LAK on r2SCAN+rVV10 geometries gives 2H-MoS2 (P63/mmc) with Re on 2% of the Mo sites (3.7×10²⁰ cm⁻³) (bulk layered crystal, periodic array of neutral dopants, at the undoped r2SCAN+rVV10 lattice, no spin-orbit coupling) (remark: not checked against measurements; its carriers are neither clearly free nor bound) a band velocity relative to the undoped band's (corrected for the array's band folding, conduction band, at the level that one electron per dopant would reach) of 0.96, a spectral weight kept by the unfolded band (conduction band, at the level that one electron per dopant would reach) of 89 %, a share of the band on Re (conduction band, at the level that one electron per dopant would reach) of 5.5 % and a share of the band on the replaced atom before doping (conduction band, at the level that one electron per dopant would reach) of 1.4 %.

binary-encounter-Bethe (BEB) theory on G0W0 levels//ωB97X-D3(BJ) predicts that gaseous YPhCl2 (name: dichloro(phenyl)yttrium) (remark: not checked against measurements) has a total electron-impact ionization cross section at 70 eV of 25.3 Å², a total electron-impact ionization cross section at 100 eV of 24.3 Å², a total electron-impact ionization cross section at 200 eV of 18.8 Å², a total electron-impact ionization cross section at 500 eV of 10.9 Å² and a total electron-impact ionization cross section at 1000 eV of 6.55 Å².

TASK on r2SCAN geometries predicts that cubic SrTiO₃ (Pm-3m) with a 6.25% Si fraction on the Ti sublattice (1.0×10²¹ cm⁻³) (neutral dopants arranged periodically, fixed undoped r2SCAN cell, without spin-orbit interaction) (remark: not checked against measurements) has a dopant scattering potential for electrons (rms matrix element times cell volume, between states 0.80 Å⁻¹ apart and 0.09 eV from the band edge) of 56 eV Å³.

rev-vdW-DF2 on r2SCAN+rVV10 geometries gives single Mg atom on freestanding 1H-MoTe₂ monolayer with an Te divacancy formed by removing the top and bottom Te atoms of one column (remark: not checked against measurements; may not be converged; assumes that the spin changes freely; leaving the opening costs more; at its deepest site the atom has taken the place of one Mo, which it pushed off) a barrier to pass through the sheet from its deepest site of 0.70 eV.

PBEsol on rescaled r2SCAN geometries gives cleavage fracture on a (100) plane decorated with Ge_Cu substitutional defects in Cu in Fm-3m (Γ_Ge = 3.92 nm⁻² (1 per 4 primitive 2D cells), cell charge q = 0, cleaved between atomic planes spaced by 1.79 Å) (remark: the same calculation in r2SCAN missed its lab check) a change in the relaxed work of separation per Ge atom (its segregation energy from the crystal to the new surface, negative if it embrittles) of -0.71 eV and a relative change in the relaxed work of separation (from the pure crystal's) of -12.3 %.

HSE06 on r2SCAN geometries gives an O atom (bonded to 2 In and 1 Ga; to 1 In and 2 Ga without the defect; 2.43 Å from the defect) at interstitial H (charge -1; as a hydroxyl; nearest metals Ga at 2.3 Å, In at 2.6 Å, In at 2.8 Å, Ga at 3.0 Å and In at 3.3 Å) in a-In-Ga-O (cation ratio In:Ga = 3:1) (remark: such values missed their lab check; a learned potential made the glass; the structure isn't a minimum in HSE06; it may ionize in a larger cell; metals trap two of the electrons, and in HSE06 such forms are almost never as stable as charge +1; includes a lasting rearrangement of the glass; the sign means little, as η is near 1) a quadrupole coupling C_Q of ¹⁷O of 5.56 MHz.

r²SCAN gives a Zn atom (bonded to 4 O; 3.11 Å from the defect) at an O vacancy (charge 0; the missing O was bonded to 2 In and 1 Ga; nearest metals In at 1.3 Å, In at 1.9 Å, Ga at 2.6 Å, Zn at 3.1 Å and In at 3.9 Å) in a-InGaZnO (In:Ga:Zn = 4:1:1) (remark: not checked against measurements; a learned potential made the glass; with the core hole its sign may differ) an initial-state Zn 1s binding-energy shift (relative to its element's mean in the defect-free film) of -0.18 eV and an initial-state Zn 1s binding-energy shift (relative to the same atom without the defect) of 0.01 eV.

rev-vdW-DF2 predicts that Rh(acac)(CO)₂* → Rh(CO)₂* + acac* (acac = acetylacetonate) on Rh(111) with a preadsorbed CH₃ layer of 6.4 per nm² (1.57 nm² cell, acac: acetylacetonate) (remark: this method missed its lab check on clean surfaces' barriers; any barrier to entering the layer is left out; DFT didn't follow the whole path) has an energy of the transition state relative to the gas-phase reactant of 0.29 eV.

r2SCAN molecular dynamics gives a struck Sb lattice atom in GaSb in F-43m (17.2 eV PKA bonded to 4 Ga, 144-atom supercell, 0 K, recoil along [-0.08 -1 -0.75], 33° from the direction to a bonded neighbor, impact parameter 0.7 Å relative to the Sb atom 4.3 Å ahead, single trajectory) a kinetic energy of the struck atom (at 7.33 fs) of 16.47 eV, a kinetic energy of the struck atom (at 11.77 fs) of 15.25 eV, a kinetic energy of the struck atom (at 16.41 fs) of 13.42 eV, a kinetic energy of the struck atom (at 24.06 fs) of 10.28 eV, a kinetic energy of the struck atom (at 35.81 fs) of 8.14 eV and a kinetic energy of the struck atom (at 51.71 fs) of 5.92 eV.

transition-state theory on HSE06-D3(BJ)//r2SCAN+rVV10 with a ωB97M-V cluster correction gives the etch step (*Ge)(*Si)(*SiCl)GeCl + Cl(g) → (*Ge)(*SiCl)GeCl2 + *Si• (Cl• breaking the Ge-Si back bond, from the Ge side) on Si0.5Ge0.5(100)-(2×1), with one Cl on each dimer atom (at a site where one Ge atom starts bonded to Cl at 2.16, Si at 2.41, Si at 2.47, Ge at 2.44 Å, 1.22 nm² cell) (remark: r2SCAN+rVV10 missed its lab check on barriers; one random arrangement of the alloy; other bonds change too; semilocal DFT tends to lower or remove radicals' barriers; the saddle may be that of another motion; without the halogen atom's spin-orbit coupling) a log10 of the rate of crossing the barrier in s⁻¹ (from the gas at 1 Torr, per free site, 25 °C) of 4.6, a log10 of the rate of crossing the barrier in s⁻¹ (from the gas at 1 Torr, per free site, 250 °C) of 4.3 and a log10 of the rate of crossing the barrier in s⁻¹ (from the gas at 1 Torr, per free site, 600 °C) of 4.1.

r2SCAN+rVV10 gives a free-standing (101) film of 6 cation layers cut from tetragonal (P42/nmc) ZrO2 (indexed on a 3.6 × 3.6 × 5.2 Å cell, bare, doped with 1 Sn for Zr per 45 Å² cell, dopants in the middle layers) (remark: not checked against measurements) a mean effective coordination number of Sn of 5.0, a mean bond length of Sn of 2.047 Å, a mean Bader charge of Sn of 2.55 e and a mean change in the bond vectors far from the dopants of 0.05 Å.

RPBE ΔSCF on r2SCAN+rVV10 geometries gives a surface Ru atom (bonded to O and 9 Ru, and to Zn of the adsorbate; 1.1 Å below the adsorbate-free surface's top heavy atom; one of 2 alike) beside reacted ZnEt2 (split into C2H5Zn (on Ru) and C2H5 (on Ru)) on Ru(0001) with a quarter monolayer of atomic oxygen adsorbed at hcp hollows in a (2×2) arrangement (θ = 0.57 nm⁻²) (remark: its lab check passed, but had no case like this; other products may be lower) a core-level Ru 3d5/2 binding energy (from the Fermi level, calibrated to one measured line) of 280.00 eV and a core-level Ru 3d5/2 binding-energy shift (relative to the substrate's own line) of 0.00 eV.

RPBE//rev-vdW-DF2 predicts that SiH₃Cl* → SiH₂Cl* + H* on the Si-terminated TaSi₂(10-12) surface with 7.9 CH₃O/nm² preadsorbed (periodic surface cell of 1.53 square nanometres) (remark: the surface itself rearranges; an adsorbed state may be short-lived; it may split as it lands; the layer has a lower arrangement that the search missed; the saddle has no imaginary mode on a rigid slab; the search may have missed a lower arrangement of the layer; may include a further rebuilding of the surface; the saddle is mainly another motion than the bond's breaking; the reactant is unbound in this method, so this means little) has an activation barrier from the adsorbed reactant of 0.15 eV.

harmonic transition-state theory on optB88-vdW//rev-vdW-DF2 gives reaction of adsorbed Co(tmeda)Cl₂ with adsorbed Al to give adsorbed Co(tmeda)Cl and adsorbed AlCl on Co(0001) (tmeda: tetramethylethylenediamine) (remark: the same calculation in rev-vdW-DF2 missed its lab check on barriers; a bond is so stretched that an adsorbate may be little more than its pieces; only an estimate, as no saddle converged) a log10 of the forward rate constant in s⁻¹ (200 °C, per site at unit coverages) of 13.0, a log10 of the forward rate constant in s⁻¹ (300 °C, per site at unit coverages) of 13.0 and a log10 of the forward rate constant in s⁻¹ (400 °C, per site at unit coverages) of 13.1.

optB88-vdW//rev-vdW-DF2 gives atomic carbon on the aluminum/cobalt-terminated CoAl(110) surface precovered with oxygen at 6.6 atoms/nm² (periodic surface cell of 0.91 square nanometres) (remark: the same calculation in rev-vdW-DF2 missed its lab check on clean surfaces) a formation energy (against CH4(g) and H2(g)) of 1.44 eV and a change in adsorption energy from the clean surface (positive if weaker) of -0.07 eV.

r2SCAN+rVV10 gives polar orthorhombic (Pca21) Hf₀.₅Zr₀.₅O₂ with Ti on 12.5% of the cation sites (in-plane lattice fixed to the polar phase's (111) plane at 0% biaxial strain, most stable orientation of this phase, one Hf₁₄Zr₁₄Ti₄O₆₄ special quasirandom structure) (remark: not checked against measurements) a shortest edge of the pseudocubic cell of 4.991 Å, a middle edge of the pseudocubic cell of 5.036 Å and a longest edge of the pseudocubic cell of 5.240 Å.